formula, theory, result
I4̄ ZnAl₂Se₄(100)/I4̄2d ZnGeP₂(100) stack, r2SCAN+rVV10, work of separation 1.46 J/m²; shortest distance across 2.29 Å; interface dipole 0.76 eV
Pm3̄n W(110)/Fm3̄m NdSe(100) stack, r2SCAN+rVV10, work of separation 2.31 J/m²; shortest distance across 2.63 Å; contact potential 2.16 eV